Simulation summary

| crystal | theory | remark | result |
|---|---|---|---|
| GaAs, doped with 10^19.6 cm⁻³ Zn, grown at 795 °C with anion share 0.6 | VASP (PBEsol with hybrid band edges) | - | log₁₀ of the solubility C$_{sol}$ in cm⁻³ 20.06; chemical potential excess over saturation -0.188 eV |
| magnesium-doped CuGaO$_2$ with a dopant concentration of 10^20.1 cm⁻³, grown at 1100 °C with anion and copper shares of 0.8 and 1 respectively | Our DFT code (r2SCAN) | a lower limit | log₁₀ of the solubility C$_{sol}$ in cm⁻³ 21.50 |
| zinc-doped CuGaSe$_2$ with a dopant concentration of 10^20.7 cm⁻³, annealed at 400 °C after growth at 950 °C, an anion share of 1, a copper share of 1 and a hydrogen partial pressure of 10^−2 bar | VASP (PBEsol) | a lower limit | log₁₀ of the solubility C$_{sol}$ in cm⁻³ 21.50 |
| zinc-doped CuInSe$_2$ with a dopant concentration of 10^20.7 cm⁻³, grown at 550 °C with anion and copper shares of 1 and 1 respectively | VASP (PBEsol) | a lower limit | log₁₀ of the solubility C$_{sol}$ in cm⁻³ 21.50 |